Calculated properties

1. BP in F-43m, (111) nanotwin three interplanar spacings thick, interface pair recurring every 55 Å: DFT-r2SCAN (remark: not checked against measurements; a shift away from the gap comes only from the repetition) computed band gap narrowing 0.004 eV, valence band edge relative to the perfect crystal's 0.041 eV, conduction band edge relative to the perfect crystal's 0.037 eV
2. underdense amorphous InGaZnO4 of density 5.24 g/cm³, O atom (bonded to 3 In; 2.55 Å from the defect) at interstitial H (charge -1; as a hydroxyl; nearest metals Zn at 2.3 Å, Zn at 2.6 Å, In at 2.9 Å, In at 3.0 Å and In at 3.3 Å): DFT-r2SCAN (remark: not checked against measurements; a learned potential made the glass; metals trap two of the electrons, and in HSE06 such forms are almost never as stable as charge +1; without the cell's charged background, about 0.2 eV higher per unit of positive charge; with the core hole its sign may differ) initial-state O 1s binding-energy shift (relative to its element's mean in the defect-free film) -0.38 eV, initial-state O 1s binding-energy shift (relative to the same atom without the defect) 0.11 eV
3. bixbyite In2O3 in Ia-3, F-for-O substitution (F_O), chemical potentials referenced to the elemental phases: r2SCAN with HSE06 band edges (remark: not checked against measurements) formation energy with Fermi level in mid gap -2.34 eV, most stable charge with Fermi level in mid gap 1 e
4. the gas-phase ion-pair formation e⁻ + SiMe2Br → SiMeBr⁺ + CH3⁻ + e⁻: CCSD(T)//ωB97X-D3(BJ) (remark: not checked against measurements) thermochemical threshold energy at 0 K 10.83 eV
5. Si2H6/β-Ga2O3(010) adsorption system, bare surface, coverage 0.73 per nm², reacted: split into Si2H5 (on O) and H (on Ga), 1 Si-H bond opened: rev-vdW-DF2//r2SCAN+rVV10 (remark: not checked against measurements; the surface is metastable, as it has a lower form; other products may be lower) reactive adsorption energy from the gas (negative if exothermic) -2.43 eV
6. gas-phase dissociative ionization e⁻ + InMe2(NMe3) → InMe(NMe3) + CH3⁺ + 2 e⁻: B2GP-PLYP-D3(BJ)//ωB97X-D3(BJ) (remark: not checked against measurements) thermochemical threshold energy at 0 K 10.97 eV
7. a-InGaZnO (In:Ga:Zn = 2:1:1), O atom (neighbours Ga at 1.84 Å (which has 3 O), In at 2.13 Å (6 O), In at 2.15 Å (6 O); 3.07 Å from the defect) at an O vacancy (charge 0; the missing O was bonded to 1 In, 1 Ga and 1 Zn; nearest metals Zn at 1.5 Å, Ga at 1.7 Å, In at 2.1 Å, Ga at 2.9 Å and Zn at 3.5 Å), broadening width 1 eV, energies corrected to reproduce the experimental peak in ZnO: LAK with a full core hole on r2SCAN geometries (remark: such values missed their lab check; a learned potential made the glass) onset of the O K-edge absorption (where the cross-section reaches 0.25 Mb) 531.48 eV, centroid of the O K-edge absorption (over 528 to 548 eV) 538.70 eV, peak energy of the O K-edge absorption (1st of 4 peaks) 533.1 eV, peak energy of the O K-edge absorption (2nd of 4 peaks) 536.1 eV, peak energy of the O K-edge absorption (3rd of 4 peaks) 538.9 eV, peak energy of the O K-edge absorption (4th of 4 peaks) 545.4 eV
8. Si3Ge (P-4m2) with Al on 2.08% of the Si sites (7.5×10²⁰ cm⁻³), ordered alloy, periodic array of neutral dopants, site beside 2 Si and 2 Ge, at the undoped r2SCAN lattice, a competing form, moved to the site beside 4 Si, site symmetry -42m: DFT-r2SCAN (remark: not checked against measurements) energy relative to the preferred form with site symmetry mm2 0.18 eV, mean nearest-neighbor distance of Al 2.421 Å, displacement of Al from the lattice site 0.00 Å
9. breakdown of Co(PF3)2 already adsorbed on cobalt (0001) into Co(PF3)* and PF3*: harmonic transition-state theory on RPBE//rev-vdW-DF2 (remark: a bond is so stretched that an adsorbate may be little more than its pieces; a ligand is bound by another atom than usual; the saddle is mainly another motion than the bond's breaking; further bonds break past the saddle) log10 of the forward rate constant in s⁻¹ (200 °C) 11.1, log10 of the forward rate constant in s⁻¹ (300 °C) 11.4, log10 of the forward rate constant in s⁻¹ (400 °C) 11.6, log10 of the backward rate constant in s⁻¹ (300 °C, per site at unit coverages) 8.5
10. gaseous NH2F⁻, doublet, in loosely held pieces, anion of: fluoroamine: ωB97X-D3(BJ) harmonic wavenumber (mode 1 of 6 in ascending order) 300 cm-1, harmonic wavenumber (mode 2 of 6 in ascending order) 466 cm-1, harmonic wavenumber (mode 3 of 6 in ascending order) 757 cm-1, harmonic wavenumber (mode 4 of 6 in ascending order) 1607 cm-1, harmonic wavenumber (mode 5 of 6 in ascending order) 2590 cm-1, harmonic wavenumber (mode 6 of 6 in ascending order) 3404 cm-1
11. an isolated pair of neutral Na and Ar atoms, lowest electronic state found, the interaction energy over the bare nuclei's repulsion: scalar-relativistic r2SCAN (remark: not checked against measurements) screening function (0.4 Å apart) 0.135, screening function (0.45 Å apart) 0.115, screening function (0.5 Å apart) 0.0955, screening function (0.6 Å apart) 0.0646, screening function (0.7 Å apart) 0.0452, screening function (0.8 Å apart) 0.0331
12. RuHCl(CO)3 on the Al-terminated (100) surface of RuAl: optB88-vdW//rev-vdW-DF2 (remark: the same calculation in rev-vdW-DF2 missed its lab check; some starts fell apart, so it may be short-lived) formation energy (against Ru(s), CH4(g), H2O(g), HCl(g) and H2(g)) 2.16 eV
13. β-Si3N4(0001) with 6.0 NH2 and 6.0 NH per nm², band of the C-H stretch of CH3 bonded to N (mixed with the symmetric C-H stretch of CH3 bonded to N; the 3rd highest in wavenumber of 3 such; 2 modes per cell) at the reacting site after the step N-H* + Hf(NMe2)4 → N-Hf(NMe2)3* + HNMe2, 1.5 nm² cell: DFT-PBEsol (remark: not checked against measurements; the product may have lower forms) infrared intensity (per cell, field normal to the surface) 6.2 km/mol
14. a-InGaZnO (In:Ga:Zn = 1:1:2), In atom (bonded to 5 O; 3.19 Å from the defect) at interstitial H (charge -1; as a hydroxyl; nearest metals Zn at 2.3 Å, Zn at 2.5 Å, Zn at 2.6 Å, In at 2.9 Å and Zn at 2.9 Å): LAK on r2SCAN geometries (remark: such values missed their lab check, which had only other elements; a learned potential made the glass; it may ionize in a larger cell; metals trap two of the electrons, and in HSE06 such forms are almost never as stable as charge +1; includes a lasting rearrangement of the glass) quadrupole coupling C_Q of ¹¹⁵In 219 MHz
15. O vacancy with added N near the interface of orthorhombic Hf0.5Zr0.5O2(100) on amorphous SiO2, in o-Hf0.5Zr0.5O2, 0.3 Å away from interface 1: HISS (remark: one site in one model; the passivant doesn't stay bonded at the defect; includes a wider rearrangement of the stack; the same calculation in HSE06 missed its lab check) transition level above valence band of orthorhombic Hf0.5Zr0.5O2 (+4/+3) 2.04 eV
16. single W atom on freestanding pristine monolayer HfSe2 in the 1T phase: RPBE on r2SCAN+rVV10 geometries (remark: not checked against measurements) barrier to pass through the sheet from where it lands 1.36 eV
17. gas-phase reaction TaF4(NCO) → TaF4 + NCO: PBE0-D3(BJ) Ta-N distance to the leaving ligand in the reactant 1.934 Å, total Wiberg-Mayer bond order to the leaving ligand 0.95, relaxed force constant of the bond that breaks 404 N/m, Bader charge on the leaving ligand in the reactant -0.56 e, electronic dissociation energy to unrelaxed fragments 509 kJ/mol
18. (O2)_i in amorphous In–Ga–Zn–O (In:Ga:Zn = 2:1:2), void-adjacent site where it sits as triplet O2 in charge state 0, one O not bonded to any metal, the other bonded to Zn at 2.32 Å: DD-PBE0 (remark: a learned potential made the glass; not checked against measurements, and a related check on crystals missed; one site in one model; includes a lasting rearrangement of the glass) effective correlation energy U 0.10 eV
19. dissociative electron attachment to gas-phase IrHF2 yielding IrF2⁻ + H: ωB97M-V//ωB97X-D3(BJ) (remark: not checked against measurements) thermochemical threshold energy at 0 K 0.12 eV
20. AsH3 on the bare tungsten (110) surface, coverage 0.88 per nm², reacted: split into As (on W) and 3 × H (on W), 3 As-H bonds opened: r2SCAN+rVV10 (remark: this method missed its lab check; other products may be lower) reactive adsorption energy from the gas (negative if exothermic) -5.68 eV
21. the reaction SiF2CH3* → SiFCH3* + F* on Si-terminated tetragonal MoSi2(112): harmonic transition-state theory on RPBE//rev-vdW-DF2 (remark: no saddle was found on the path) log10 of the forward rate constant in s⁻¹ (200 °C) 5.5, log10 of the forward rate constant in s⁻¹ (300 °C) 6.8, log10 of the forward rate constant in s⁻¹ (400 °C) 7.7, log10 of the backward rate constant in s⁻¹ (300 °C, per site at unit coverages) 8.0
22. third transition state in the aqueous cleavage of the Si-O bond of Si(OSiH3)3-OH (a cluster model of SiO2) by water, 3 further explicit waters, in pure water, associative path; at this point: H transfer: B3LYP-D4/C-PCM Si-O distance (bond to the leaving group) 1.746 Å, magnitude of the imaginary frequency 423 cm-1
23. H2S adsorbed at the fluorinated (0001) face of α-Al2O3, 15.3 bridging F per square nanometre, not dissociated, surface concentration 0.73E14 cm-2: RPA+rSE@PBEsol//r2SCAN+rVV10 (remark: not checked against measurements) adsorption energy (negative if bound) -0.13 eV
24. fluorinated wurtzite ZnO(10-10), with 11.9 F per nm², surface O atom (bonded to H and 2 Zn; 1.7 Å below the adsorbate-free surface's top heavy atom) beside reacted HCOOH (split into CHO2 (on Zn) and H (on O)), adsorbed at an areal density of 0.75/nm²: r2SCAN ΔSCF on r2SCAN+rVV10 geometries (remark: its lab check passed, but had no case like this; the surface is metastable, as it has a lower form; other products may be lower) core-level O 1s binding energy (from the vacuum level of the adsorbate-free surface, calibrated to one measured line) 539.07 eV, core-level O 1s binding-energy shift (relative to the substrate's own line) 1.89 eV, initial-state part of the O 1s shift (relative to the substrate's own line) 0.70 eV, final-state (screening) part of the O 1s shift (relative to the substrate's own line) 1.19 eV